Calculations on AgSnF$_6$ in P$\bar{1}$, #2 with r2SCAN meta-GGA yield a density of 4.86 g/cm³, an energy above competing phases of -33 meV/atom and a cohesive energy of 3.60 eV/atom.
Calculations on the (10$\bar{1}$1) surface plane of BaGeSi$_3$O$_9$ in P$\bar{6}$c2, #188 with r2SCAN meta-GGA (remark: perhaps lowered by a distortion) yield a surface energy of 1.5 J/m².
With GIPAW in r2SCAN-L, on the structure from r2SCAN, we obtain for Sr$_2$P$_2$S$_6$ in P2$_1$/c, #14 a shift of ³¹P of 124 ppm and a largest span of ³¹P's shielding of 33 ppm.
Calculations on Cu$_2$GeTeSe$_2$ in Cmc2$_1$, #36 with HSE06+D3 yield a calculated least direct gap of 1.14 eV, a density of 6.01 g/cm³ and an energy above competing phases of 9 meV/atom.
Calculations on InAsSe in Pnma with HSE06 with spin-orbit coupling where it matters, averaged at 300 K, over all directions yield a mean hole mass in HSE06 of 0.59 mₑ.
With Ziman's formula (on r2SCAN's electron-phonon coupling, with PBEsol's spin-orbit correction), we obtain for Ac2PtSe in R-3m a rise of the phonon-limited resistivity with temperature at 300 K in r2SCAN, with any correction for spin-orbit coupling of 0.341 % per K.
With a fit to the RPA's screening (on r2SCAN's bands), we obtain for Zn4BeS5 in I-4 an inverse range of the screening of 1.29 Å⁻¹.
Calculations on YRhIn$_5$ in P4/mmm, #123 with r2SCAN meta-GGA yield a volume of 23 Å³ per atom.
With r2SCAN meta-GGA, we obtain for the (01$\bar{1}$5) surface plane of ZnHfO$_3$ in R$\bar{3}$c, #167 a surface energy of 1.4 J/m².
Calculations on Cs$_2$SiB$_4$O$_9$ in C2, #5 with r2SCAN meta-GGA yield a static dielectric constant of 7.
Calculations on Ca2Sn in Pnma with HSE06 hybrid DFT yield a magnetic moment of 0.0 μB per atom.
Calculations on MgNiMn3O8 in Pmn21 with r2SCAN+U yield a calculated band gap of 2.2 eV.
With r2SCAN meta-GGA, we obtain for the (111) surface of In3O4 in Fd-3m an ionization energy of 4.9 eV.
With an independent-particle absorption spectrum (r2SCAN, shifted to HSE06's gap), we obtain for RbPd$_3$O$_6$ in C2/m, #12 a long-wave birefringence by independent particles of 0.577, a spread of the onset of absorption between polarisations of 0.07 eV, a long-wave refractive index by independent particles of 2.37, an electronic permittivity by independent particles of 5.62, a limiting solar efficiency of a film 50 nm thick of 8.8 % and a calculated height of the onset of absorption above the band gap of 0.09 eV.
Calculations on CaV$_2$(AsO$_4$)$_2$F$_2$ in C2, #5 with Boltzmann equation in r2SCAN+U yield a share of the lattice thermal conductivity that is tunnelling between modes at 300 K by the Boltzmann equation in r2SCAN+U of 16.34 % and a mean width of the phonons, as a share of their frequency, at 300 K by the Boltzmann equation in r2SCAN+U of 2.56 %.
With r2SCAN0, we obtain for FeSi-type RuGe a static dielectric constant of 36.